DFT results

Task: estimate the PBE0-D3(BJ) result for the gas-phase reaction ZrCp2(OiPr)2 → ZrCp2(OiPr) + OiPr.
Answer: R(Zr-O_LG) in the reactant, LG = leaving group 1.955 Å, total Mayer-Wiberg bond order to the leaving ligand 0.93, reciprocal of the compliance constant of the bond that breaks 256 N/m, net charge on the dissociating ligand in the undissociated reactant from Bader analysis -0.66 e and electronic dissociation energy to unrelaxed fragments 448 kJ mol⁻¹

Q: What does PBE0-D3(BJ) give for the gas-phase reaction ZrCl3(OiPr) → ZrCl3 + OiPr?
A: The R(Zr-O_LG) in the reactant, LG = leaving group is 1.859 Å, the total Mayer-Wiberg bond order to the leaving ligand is 1.20, the reciprocal of the compliance constant of the bond that breaks is 468 N/m, the net charge on the dissociating ligand in the undissociated reactant from Bader analysis is -0.53 e and the electronic dissociation energy to unrelaxed fragments is 518 kJ mol⁻¹.

Q: What does PBE0-D3(BJ) give for the gas-phase reaction Zr(OMe)3(OtBu) → Zr(OMe)2(OtBu) + OMe?
A: The R(Zr-O_LG) in the reactant, LG = leaving group is 1.927 Å, the total Mayer-Wiberg bond order to the leaving ligand is 0.94, the reciprocal of the compliance constant of the bond that breaks is 375 N/m, the net charge on the dissociating ligand in the undissociated reactant from Bader analysis is -0.67 e and the electronic dissociation energy to unrelaxed fragments is 495 kJ mol⁻¹.

Q: What does PBE0-D3(BJ) give for the gas-phase reaction ZrCp2(OMe)2 → ZrCp2(OMe) + OMe?
A: The R(Zr-O_LG) in the reactant, LG = leaving group is 1.948 Å, the total Mayer-Wiberg bond order to the leaving ligand is 0.94, the reciprocal of the compliance constant of the bond that breaks is 277 N/m, the net charge on the dissociating ligand in the undissociated reactant from Bader analysis is -0.66 e and the electronic dissociation energy to unrelaxed fragments is 435 kJ mol⁻¹.

Task: estimate the PBE0-D3(BJ) result for the gas-phase reaction Zr(OMe)3(OEt) → Zr(OMe)2(OEt) + OMe.
Answer: R(Zr-O_LG) in the reactant, LG = leaving group 1.926 Å, total Mayer-Wiberg bond order to the leaving ligand 0.95, reciprocal of the compliance constant of the bond that breaks 377 N/m, net charge on the dissociating ligand in the undissociated reactant from Bader analysis -0.66 e and electronic dissociation energy to unrelaxed fragments 494 kJ mol⁻¹

Task: estimate the PBE0-D3(BJ) result for the gas-phase reaction Zr(NMe2)3(OCH2CF3) → Zr(NMe2)3 + OCH2CF3.
Answer: R(Zr-O_LG) in the reactant, LG = leaving group 1.978 Å, total Mayer-Wiberg bond order to the leaving ligand 0.81, reciprocal of the compliance constant of the bond that breaks 278 N/m, net charge on the dissociating ligand in the undissociated reactant from Bader analysis -0.73 e and electronic dissociation energy to unrelaxed fragments 516 kJ mol⁻¹